DFT results

Na2SrSbH (I4/mcm) | r2SCAN+rVV10 | net magnetization: 0.00 μB per atom
Zn4Y2CaGe2 (P-3m1) | r²SCAN | net magnetization: 0.00 μB per atom
Rh2Fe2LiP12 (C2/m) | r²SCAN | net magnetization: 0.00 μB per atom
Mo6CdSe8 (R-3) | r²SCAN | net magnetization: 0.00 μB per atom
MgEu3Si2O8 (C2/c) | r²SCAN | net magnetization: 1.50 μB per atom
ZnBaP2 (P21/m) | r2SCAN+rVV10 | net magnetization: 0.00 μB per atom
BiMgBaH (P3m1) | r²SCAN | net magnetization: 0.00 μB per atom
hexachloroethane (R-3) | optB86b-vdW | net magnetization: 0.00 μB per atom
MoSe (P63/m) | r2SCAN+rVV10 | net magnetization: 0.00 μB per atom
Ac3ZrBi2Sb3 (P63/mcm) | r2SCAN+rVV10 | net magnetization: 0.00 μB per atom
ZnCdNa2F6 (P21/c) | r²SCAN | net magnetization: 0.00 μB per atom
ordered In0.25Al0.75Se (R3m) | r2SCAN+rVV10 | net magnetization: 0.00 μB per atom
IrI3F2 (C2/m) | rev-vdW-DF2 | net magnetization: 0.00 μB per atom
CaBa3Li4As4 (P63/mmc) | r²SCAN | net magnetization: 0.00 μB per atom
ReZrSi (P-62m) | r²SCAN | net magnetization: 0.00 μB per atom
BiAu2P2 (C2/m) | r2SCAN+rVV10 | net magnetization: 0.00 μB per atom
LiSi2N3 (Cmc21) | HSE06 | net magnetization: 0.00 μB per atom
Ga (P-3m1) | r2SCAN+rVV10 | net magnetization: 0.00 μB per atom
Pb2BF7 (P31m) | r²SCAN | net magnetization: 0.00 μB per atom
Rh2As (Fm-3m) | r²SCAN | net magnetization: 0.00 μB per atom
lead-tin yellow type I (P42/mbc) | r²SCAN | net magnetization: 0.00 μB per atom
cubic PbHfO3 (Pm-3m) | r2SCAN+rVV10 | net magnetization: 0.00 μB per atom
beryllium sulfide (P63mc) | rev-vdW-DF2 | net magnetization: 0.00 μB per atom
Co2Cd3O6 (C2/m) | r²SCAN | net magnetization: 0.00 μB per atom
niter (potassium nitrate) | r²SCAN | net magnetization: 0.00 μB per atom
niobium monohydride (Fm-3m) | r²SCAN | net magnetization: 0.00 μB per atom
AuK3C14 (P2) | PBEsol | net magnetization: 0.00 μB per atom
Sr6N2Te3 (I4/mmm) | r²SCAN | net magnetization: 0.00 μB per atom
BaBrO4Cl (Cm) | r²SCAN | net magnetization: 0.00 μB per atom
barium aluminate (Cm) | PBEsol | net magnetization: 0.00 μB per atom
KZr2CO2 (P-3m1) | r²SCAN | net magnetization: 0.00 μB per atom
MgBaK2As2 (Pmc21) | r²SCAN | net magnetization: 0.00 μB per atom